DFT results

With transition-state theory on optB88-vdW//r²SCAN+rVV10, we obtain for the reaction [C2H3O2]* + Hf(MeCp)2Me(OMe) → Me* + [C2H3O2]Hf(MeCp)2(OMe)* (Hf(MeCp)2Me(OMe) = methoxo(methyl)bis(methylcyclopentadienyl)hafnium) at a full inhibitor layer of acetic acid (bound by AcOH → C2H3O2* + ½ H2; 6.7 per nm²), less one molecule per cell, on clean copper (111) surface (1.48 nm² cell, gas at 10 Pa) (remark: not checked against measurements; an unconfirmed saddle; with estimated vibrations) a log10 of the net turnover frequency in s⁻¹ at 150 °C, neglecting competing reactions of -8.7, a log10 of the net turnover frequency in s⁻¹ at 250 °C, neglecting competing reactions of -7.7 and a log10 of the net turnover frequency in s⁻¹ at 350 °C, neglecting competing reactions of -7.0. With r²SCAN ΔSCF, we obtain for an As–vacancy defect pair (As_Si–V_C) in 4H-SiC in P6₃mc, no. 186 (4H polytype, charge -1, on the C site with 4 Si at 1.89 Å and the Si site with 4 C at 1.89 to 1.90 Å, atom: C with 3 Si at 1.87 to 1.89 Å and 1 As at 1.99 Å, 2.0 Å from the defect) (remark: such values missed their lab check) a C 1s XPS chemical shift vs. the equivalent site in the defect-free crystal of -0.02 eV, a C 1s BE shift referenced to the mean over C sites in the pristine host of 0.01 eV, an initial-state contribution to the C 1s core-level shift relative to the same site in the perfect crystal of 0.23 eV and a final-state contribution to the C 1s core-level shift relative to the same site in the perfect crystal of -0.25 eV. With DFT (PBEsol), we obtain for the band of the Si-O stretch of OH bonded to Si (mixed with the bend of OH bonded to Si; the higher in wavenumber of 2 such; one mode per cell) at the reacting site before the step O-SiHCl2* + H2O → O-SiHCl(OH)* + HCl (earlier: SiHCl3 binds at O-H and loses Cl as HCl) on amorphous SiO₂ with a surface OH density of 4.1 nm⁻² (1.5 nm² cell) (remark: such values missed their lab check in r2SCAN+rVV10; one small patch, and a learned potential made the glass) a harmonic vibrational frequency of 992 cm-1. Calculations on the reaction Ir(MeCp)(cod)* → Ir(cyclo[C(CH2)CHCHCHCH])(cod)* + H* on Ir(211) (cod: 1,5-cyclooctadiene) with RPBE//rev-vdW-DF2 (remark: this method puts whole depositions too far uphill) yield a reaction energy with each species adsorbed separately of -0.77 eV. With r²SCAN+rVV10, we obtain for HfO₂ (polar orthorhombic Pca2₁) doped with In on 12.5% of the cation sublattice and charge-balanced by vacancies on 3.12% of O sites (stress-free, one quasi-random Hf28In4O62 cell) an average Bader charge of In of 2.00 e, an average Bader charge of Hf of 2.72 e and an average Bader charge of O of -1.36 e. Calculations on an extra In atom in borosilicate glass with four B to 15 Si (charge +1, mean over cells) with DFT (r2SCAN) (remark: the glass is a bond-switching model) yield a Bader charge of In in the initial state of the migration of 0.93 e, a total magnetisation at the starting point of the migration path of 0 Bohr magnetons, a closest-atom distance from In at the starting site for migration of 2.70 Å and a deformation energy of the glass, initial site of the hop of 0.26 eV. With RPBE//rev-vdW-DF2, we obtain for AlF* + * → Al* + F* on Mo(321), with * a surface site (remark: this method puts whole depositions too far uphill) a reaction energy with each species adsorbed separately of -0.07 eV. Calculations on one Pt atom on defective free-standing monolayer 1H-MoS₂ (a single V_S in the upper face) under 2% biaxial tension with HSE06+rVV10 on r²SCAN+rVV10 geometries (remark: not checked against measurements) yield an Eb(top→bottom) through the sheet, referenced to the landing site of 4.35 eV and a penetration barrier from below, relative to the landing site of 1.47 eV. Calculations on a substitutional Y impurity at the In site in rhombohedral ZnInGaO₄ in R3m, no. 160 (ordered model, neutral, 1e20 defects/cm³, 300 K, relaxation-time approximation) with HSE06 (partly with r²SCAN force constants) + T-matrix and Boltzmann transport (remark: the same calculation in r2SCAN missed its lab check; the real, disordered material conducts heat much less well) yield a vibrational frequency below which modes carry 50% of the phonon heat flux of 1.8 THz and a phonon mean free path ℓ at which the normalised accumulated κ is 50% of 170 nm. With RPBE//rev-vdW-DF2, we obtain for the reaction CH3CH2CH* → CH3CH2C* + H* on Si-terminated Mo3Si(110) (remark: not checked against measurements) a reaction energy with each species adsorbed separately of 0.36 eV. Calculations on polar orthorhombic (Pca21) Hf0.5Zr0.5O2 with Sc on 18.8% of the cation sites and compensating vacancies on 4.69% of the O sites (stress-free, one quasi-random Hf13Zr13Sc6O61 cell) with DFT (PBEsol) (remark: not checked against measurements; the polar phase is strongly distorted; a more distorted form of the stress-free polar phase is lower) yield an a lattice parameter of 5.167 Å, a unit-cell parameter b of 5.047 Å and a c-axis lattice parameter of 5.069 Å. Calculations on oxygen vacancy in amorphous indium–gallium–zinc oxide (In:Ga:Zn atomic ratio 2:1:3) (162-atom sample no. 6) with DD-PBE0 + transition-state theory with r²SCAN prefactors (remark: a learned potential made the glass; not checked against measurements) yield a base-10 logarithm of the defect diffusivity in cm²/s at 100 °C in the +2 charge state of -19.1, a base-10 logarithm of the defect diffusivity in cm²/s at 200 °C in the +2 charge state of -15.3, a base-10 logarithm of the defect diffusivity in cm²/s at 300 °C in the +2 charge state of -12.9 and a base-10 logarithm of the defect diffusivity in cm²/s at 400 °C in the +2 charge state of -11.3. Calculations on Hf adatom on free-standing graphene with a divacancy (where it lands) with r²SCAN+rVV10 yield a Bader charge of Hf of 2.00 e, a Hirshfeld spin population of Hf, N↑ − N↓ of 0.00 Bohr magnetons, a net magnetic moment (spin) of 0 Bohr magnetons and a d_min(Hf–C) of 2.14 Å. Calculations on a F–Ge defect pair (F_O–Ge_Zr) in monoclinic ZrO₂ in P2₁/c, no. 14 (charge +1, on the O site with 3 Zr at 2.05 to 2.16 Å, atom: Zr with 6 O at 2.04 to 2.25 Å and 1 F at 2.20 Å, 2.2 Å from the defect) with HSE06 ΔSCF on r²SCAN geometries (remark: such values missed their lab check, which had only other elements) yield a Zr 3d binding energy shift with respect to the pristine bulk of 0.44 eV. With ωB97M-V without VV10//ωB97X-D3(BJ), we obtain for gaseous Ti(allyl)Cl3 (name: (allyl)trichlorotitanium) a magnitude of the dipole moment of 4.07 D. With rev-vdW-DF2 on r²SCAN+rVV10 geometries, we obtain for single Sn atom on freestanding monolayer 1H-WSe₂ with a V_W defect (remark: not checked against measurements; assumes that the spin changes freely; leaving the opening costs more) a cross-layer diffusion barrier from the global-minimum site of 1.88 eV. With ωB97M-V/SMD//B3LYP-D4, we obtain for the aqueous cleavage of the Si-Si bond of SiH(OH)-SiH2 in the ring SiH(OH)(SiH2)4 (a cluster model of amorphous silicon) by water (3 further explicit waters, in pure water, an alternative to the lowest path found, associative path) (remark: this method missed its lab check) an effective activation Gibbs energy at 25 °C (maximum rise above the lowest preceding minimum, reactants included) of 88.3 kJ mol⁻¹. With B3LYP-D4/C-PCM, we obtain for the fourth transition state in the aqueous cleavage of the Hf-O bond of Hf(OH)3-OZr(OH)3 (a cluster model of doped or mixed HfO2) by H2O2 (keeping its O-O bond) (3 further explicit waters, etchant at 1 mol/L, a path on which the metal first binds the new group; at this point: 2 H transfers) a distance between the central Hf and the leaving O of 2.414 Å and an unsigned wavenumber of the imaginary mode of 754 cm-1. With HISS, we obtain for O vacancy in the vicinity of the a-InGa₃Zn₂O₈/a-Al₂O₃ interface (4.9 Å into the amorphous InGa3Zn2O8 from interface 1, total charge 0, reaction: the O vacancy + H2 → 2 H on its cations) (remark: one path at one site in one model; not checked against measurements) a forward reaction barrier of 0.82 eV, a reverse barrier of 1.28 eV and an energy of reaction (final minus initial state) of -0.46 eV. Calculations on the etch step *HfCl + HCl(g) → *HfCl-Cl + H (on 1 O) (HCl splitting its H-Cl bond; once the site has reacted with 1 HCl) on clean monoclinic HfO₂(-111) surface (1.31 nm² cell) with r²SCAN+rVV10 (remark: the saddle covers only a later part of the step) yield a r(Hf-Cl) at the TS, bond formed of 2.75 Å, a chlorine-hydrogen distance in the transition-state geometry, for the bond that breaks of 2.20 Å and a lower bound on the imaginary frequency of the first-order saddle point of 33 cm-1. With r²SCAN+rVV10, we obtain for antipolar orthorhombic (Pbca) ZrO2 with Ce on 18.8% of the cation sites (stress-free, one quasi-random Zr26Ce6O64 cell) an effective coordination number of Ce of 6.8, a mean bond distance of Ce to its bonded neighbours of 2.274 Å, an effective coordination number of Zr of 6.8, a mean bond distance of Zr to its bonded neighbours of 2.156 Å, an effective coordination number of O of 3.4 and a mean bond distance of O to its bonded neighbours of 2.171 Å. Calculations on HI(a) → H(a) + I(a) on the (0001) face of ruthenium precovered with iodine at 5.9 atoms/nm² (1.02 nm² cell) with RPBE//rev-vdW-DF2 (remark: the saddle is mainly another motion than the bond's breaking; the reactant is unbound in this method, so this means little) yield a transition-state energy relative to the adsorbed reactant of 0.22 eV. With hybrid DFT (HSE06), we obtain for a B–vacancy defect pair (B_Ge–V_Si) in zinc-blende Si₀.₅Ge₀.₅ (an ordered alloy, net spin 2 μB at charge -1 and 1 μB at charge -2) (remark: the spin is unsure; the pair isn't bound at some charges; such values missed their lab check) a full width at half maximum of the emission band at 0 K for hole capture at charge -2 of 0.11 eV. Calculations on a self-trapped hole center in the peroxide configuration (q = +2) in amorphous In-Ga-Zn oxide (5:1:6 cation ratio) (on atoms within a few Å of an O site at the top of the valence band, originally bonded to Ga at 1.90 Å, Zn at 1.95 Å, Zn at 2.07 Å, In at 2.33 Å, Fermi level at the conduction band minimum, against the perfect film) with hybrid DFT (HSE06) (remark: a learned potential made the glass; not checked against measurements, and a related check on crystals missed; one site in one model) yield a ΔEf (charge +2) of 2.78 eV. Calculations on H₂* → 2 H* on Rh(211) with r²SCAN+rVV10//rev-vdW-DF2 (remark: not checked against measurements; the slab's lower magnetic state isn't used) yield a reaction energy with each species adsorbed separately of -0.60 eV. With r²SCAN-D4//ωB97X-D3(BJ), we obtain for the gas-phase dissociative ionization e⁻ + MnH(CO)2 → MnH(CO)⁺ + CO + 2 e⁻ (remark: not checked against measurements; a ground state's spin is unsure) a reaction threshold energy from thermochemistry at 0 K of 8.04 eV. Calculations on a substitutional Y impurity at the Ga site in ZB GaAs (neutral, 1e20 defects/cm³) with PBEsol (partly with r²SCAN force constants) + T-matrix and Boltzmann transport (remark: the same calculation in r2SCAN missed its lab check; from a small supercell, whose images affect the defect strongly) yield a phonon thermal conductivity at 300 K with mean free paths limited to 20 nm by boundary scattering of 4.77 W/(m·K), a phonon thermal conductivity at 300 K with mean free paths limited to 100 nm by boundary scattering of 8.43 W/(m·K) and a phonon thermal conductivity at 300 K with mean free paths limited to 1000 nm by boundary scattering of 12.7 W/(m·K). Calculations on vacancy-assisted Fe migration in cubic NiAl in Pm-3m, no. 221 (on Ni's site, paired with a vacancy of Ni) with PBEsol on r²SCAN geometries (remark: not checked against measurements) yield a solute–vacancy binding enthalpy at 0 K (positive when the pair is bound) of 0.03 eV. Calculations on substitutional N at the O site in amorphous Ga₂O₃ (at an O site originally bonded to Ga at 1.81 Å, Ga at 1.89 Å, Ga at 1.90 Å) with hybrid DFT (HSE06) (remark: a learned potential made the glass; not checked against measurements, and a related check on crystals missed; the RPA puts such levels lower in energy; one site in one model) yield a (-/+) level's depth below the conduction band minimum of 1.36 eV. With r²SCAN-D4//ωB97X-D3(BJ), we obtain for the gas-phase dissociative ionization e⁻ + Ir(acac)2 → Ir(acac)⁺ + acac + 2 e⁻ (acac: acetylacetonato) (remark: not checked against measurements) a reaction threshold energy from thermochemistry at 0 K of 12.00 eV. Calculations on the gas-phase dissociative electron attachment e⁻ + AlMe(iPr) → AlMe + iPr⁻ with B2GP-PLYP-D3(BJ)//ωB97X-D3(BJ) (remark: not checked against measurements) yield a reaction threshold energy from thermochemistry at 0 K of 1.76 eV. Calculations on the CoSi(100) slab with one Ti atom substituted at the Si site 3.0 Å below its Co/Si-terminated surface with rev-vdW-DF2 (remark: this method missed its lab check on pure metals; the clean slab may be magnetic) yield a formation energy of substitutional Ti on the Si site (referenced to the elemental solids) of 0.09 eV.